## Au<sub>3</sub>Li in P4/mmm, no. 123
GGA-PBEsol results
theoretical energy gap: 0.0 eV